Computed values

Calculations on ZnSnO2 [P4mm, tetragonal] with r²SCAN+rVV10 (remark: doubtful) yield a hole mass (harmonic mean over directions) of 1.012 m_e.